At the DFT (PBEsol) level, BaTiO3 (perovskite, 8 f.u. cell, 7 Ca in place of Ba) (one quasi-random cell, stress-free, space group Pm, pseudocubic axes a ≤ b ≤ c) (remark: not checked against measurements) shows a unit cell parameter a of 3.816 Å, a lattice constant b of 3.855 Å, a c of 3.871 Å, a cell volume divided by the number of formula units of 56.94 Å3, an average bond angle at anions shared by neighboring octahedra of 156.5 ° and a maximum deviation of the cell angles from 90° of 0.2 °. At the transition-state theory on HSE06-D3(BJ)//r2SCAN+rVV10 level, the ligand transfer O* + Hacac → O-H* + acac*, which hands acac to a top Ti atom (originally bonded to 5 O) on bare anatase TiO2(101) (1.55 nm² cell) (remark: not checked against measurements; a lower path may exist) shows a log10 of the unimolecular rate constant in s⁻¹ at 150 °C, adsorbed state to transition state of 8.3, a log10 of the unimolecular rate constant in s⁻¹ at 250 °C, adsorbed state to transition state of 9.2 and a log10 of the unimolecular rate constant in s⁻¹ at 350 °C, adsorbed state to transition state of 9.9. According to ωB97M-V/SMD//B3LYP-D4, the fourth intermediate in the aqueous cleavage of the Si-N bond of Si(OH)3-N(SiH3)2 (a cluster model of silicon nitride) by HF with H3PO4 (3 further explicit waters, etchant at 1 mol/L, its parts already together, associative path; at this point: adduct) has a Wiberg bond index of the Si–N bond to the leaving group of 0.37, an IAO-derived charge of the silicon center of 1.90 e, an IAO-derived partial atomic charge on the N being displaced of -1.10 e and a WBI(Si–F, new bond) of 0.54. According to ωB97M-V/SMD//B3LYP-D4, the aqueous oxidation of the Ge-H bond of GeH(GeH3)2-H (a cluster model of germanium) by peracetic acid with HF (3 further explicit waters, etchant at 1 mol/L, its parts already together, one-step oxidation) (remark: this method missed its lab check; probably too high, as this functional overestimates saddles with a long O-O bond) has an electronic energy of the transition state relative to the separated reactants (Ge-O forms, H-O forms, Ge-H breaks and O-O breaks) of 78.0 kJ/mol. According to transition-state theory on optB88-vdW//r2SCAN+rVV10, the reaction O-H* + Hf(MeCp)2Me(OMe) → O-Hf(MeCp)2Me* + MeOH (Hf(MeCp)2Me(OMe) = methoxo(methyl)bis(methylcyclopentadienyl)hafnium) at a full inhibitor layer of acetic acid (bound by AcOH + OH* → C2H3O2* + H2O; 3.4 per nm²), less one molecule per cell, on amorphous SiO2 surface bearing 4.1 OH groups per nm² (1.45 nm² cell, gas at 10 Pa) (remark: not checked against measurements; one patch of a glass that a learned potential made; the slab has a lower form; with estimated vibrations) has a log10[k(250 °C)/s⁻¹] for the adsorbed precursor state reacting of 2.7. At the rev-vdW-DF2 level, the parallel PtSe2 (top)/GaSe (bottom) heterobilayer switched from AbbA BcA to AbbA CaB stacking by interlayer sliding (sites lettered from the bottom, anions in capitals, strained to a common lattice) (remark: not checked against measurements; sensitive to the choice of valence shells) shows an interlayer binding energy (in AbbA CaB stacking) of 17.69 meV/Å², a sliding barrier (out of AbbA CaB stacking) of 19.29 meV per unit cell, a sliding barrier per area (out of AbbA CaB stacking) of 1.586 meV/Å², a sliding barrier (out of AbbA BcA stacking) of 18.04 meV per unit cell and a peak interlayer shear stress (out of AbbA CaB stacking) of 361 MPa. At the HSE06 hybrid DFT level, a Si vacancy with added 2 H near the interface of SiO2 on Si(001) (model 3) (3.4 Å into the Si from interface 1) (remark: one site in one model) shows a net spin polarization N↑ − N↓ in charge state +1 of 1 μB and a maximum on-site spin moment from Hirshfeld partitioning, on Si, charge state +1 of 0.17 μB. According to r2SCAN+rVV10, adsorbed C2H6 on Si(111):CH3 with every surface Si site bearing one CH3 (coverage 0.87 per nm², intact) has a surface deformation energy of 0.00 eV, an adsorbate preparation energy of 0.00 eV, an adsorbate-surface interaction energy E_int at the adsorbed geometry of -0.16 eV and an adsorption energy contribution from nonlocal vdW correlation of -0.11 eV.